Simulation summary

In the lab, bulk Si3N4 (γ, spinel, Fd-3m) shows a band gap of 5.05 eV (direct).
Q: What does HSE06@PBE give for a (0001) slab of beta-Si3N4 (5.9 Å slab)?
A: The calculated lowest direct band-gap energy E_dir is 3.627 eV.

Q: What does PBEsol give for a (100) slab of NbNiAl2 [I-4m2, no. 119] (5.7 Å slab)?
A: The WF is 4.27 eV.

Q: What does PBE give for a neutral In vacancy in CdInAlO4 [Imma] (28-atom cell)?
A: The average outward displacement of the defect's nearest neighbors is 0.125 Å and the displacement d_max of the most displaced host atom is 0.187 Å.

Task: estimate the PBE+D2 result for wurtzite-derived ZnSiN2 (remark: doubtful: it includes the strain energy of another functional's geometry).
Answer: ΔE_f -0.89 eV/atom

Task: estimate the WC result for a neutral Al vacancy in Sc3AlN4 [R-3m] (32-atom cell) (remark: doubtful: the moment doesn't fit the electron count, so bands are partly filled on this k-mesh).
Answer: total magnetization of the cell 0.853 μ_B and largest atomic spin magnetic moment 0.106 μ_B

Task: estimate the r2SCAN result for a sheet of AlSb.
Answer: density of states within about 0.4 eV of the Fermi energy 0.486 states/eV per atom

Q: What does WC give for Si substituting for Ga (site 2 of 2) in InGa2As3 [P3m1] (1 in 8)?
A: The calculated energy of the lowest unoccupied state relative to the highest occupied state is 0.000 eV.

Q: What does r2SCAN+rVV10 give for Cs2TiCl3Br3 [R3m]?
A: The lowest zone-center optical phonon frequency (negative if imaginary) is 49.49 cm-1.